First-principles data

r2SCAN on r2SCAN+rVV10 geometries run on amorphous SiCN:H with a hydrogen content of 21 at.% (simulation cell Si46N32C26H28), one Cl2 molecule (remark: not checked against measurements; the glass is a bond-switching model; for the intact gas, which may also react with the glass; in some cells the gas is partly an ion, which semilocal DFT favours) finished: solution energy at the lowest site (from the free gas, negative if bound, median over 5 cells) = 0.19 eV
rev-vdW-DF2 on r2SCAN+rVV10 geometries run on glassy Si3N4, one Ar atom (remark: not checked against measurements; a learned potential made the glass) finished: solution energy at the lowest site (from the free gas, negative if bound, median over 5 cells) = 1.21 eV
PBE0-D3(BJ) on r2SCAN+rVV10 geometries run on amorphous SiO2, one HF molecule (remark: not checked against measurements; a learned potential made the glass) finished: solution energy at the lowest site (from the free gas, negative if bound, median over 5 cells) = -0.40 eV
r2SCAN+rVV10 run on amorphous BN with sp² bonding, one Xe atom (remark: not checked against measurements; the glass is a bond-switching model) finished: solution energy at the lowest site (from the free gas, negative if bound, median over 5 cells) = -0.14 eV, solution energy at the lowest site with zero-point energy (from the free gas, negative if bound, median over 5 cells) = -0.13 eV
PBE0-D3(BJ) on r2SCAN+rVV10 geometries run on amorphous organosilicate dielectric (SiCOH) with a CH2 bridge fraction of 0.25 (model composition Si32C16O48H32), one N2 molecule (remark: not checked against measurements; the glass is a bond-switching model) finished: solution energy at the lowest site (from the free gas, negative if bound, median over 5 cells) = -0.28 eV
PBE0-D3(BJ) on r2SCAN+rVV10 geometries run on amorphous Si40C44H60 (SiC:H, [H] = 42 at.%), one CO2 molecule (remark: not checked against measurements; the glass is a bond-switching model; for the intact gas, which may also react with the glass) finished: solution energy at the lowest site (from the free gas, negative if bound, median over 5 cells) = -0.17 eV
PBE0-D3(BJ) on r2SCAN+rVV10 geometries run on Si27C18O45H54 supercell representing low-k OSG (SiCOH) with 2 terminal methyls per 3 Si, one He atom (remark: not checked against measurements; the glass is a bond-switching model) finished: solution energy at the lowest site (from the free gas, negative if bound, median over 5 cells) = -0.05 eV
r2SCAN+rVV10 run on glassy SiO_x at x = 1.75 (Si40O70 structural model), one Ar atom (remark: not checked against measurements; the glass is a bond-switching model) finished: solution energy at the lowest site (from the free gas, negative if bound, median over 5 cells) = -0.28 eV, solution energy at the lowest site with zero-point energy (from the free gas, negative if bound, median over 5 cells) = -0.27 eV